Simulation summary

formula  symmetry  method  mean Nb–neighbor distance (4 nearest neighbors) [angstrom]
BiNbO4  C2/c, monoclinic  r2SCAN  1.899
AgHfNbO5  C2/c, monoclinic  r2SCAN  1.847
Ta4Nb2V  Cmmm, orthorhombic  r2SCAN  2.564
SrHfNb2O8  C2/m, monoclinic  HSE06  1.841